MnP-type NiSi (space group Pnma, orthorhombic), (100)-oriented surface, t_film = 5.1 Å by PBEsol -> surface energy 2.4 J m-2
HfZrS2Se2, sheet by AM05 -> E_vac − E_VBM 5.7 eV
Hf2ZrS4Se2 (space group C2/m, monoclinic), neutral S-on-Se antisite defect, 27-atom cell, μi = μi(pure element) by PET-OMat-S+D3(BJ) (machine-learned potential) -> formation energy E_f -0.5 eV
strontium lanthanum ruthenium oxide Sr2LaRuO6 (space group R-3, rhombohedral), neutral Sr vacancy, calculated in a cell of 30 atoms by PBE (remark: not the ground state) -> net μ_spin per cell 7 μ_B, highest spin magnetic moment among all atomic sites 1.650 μ_B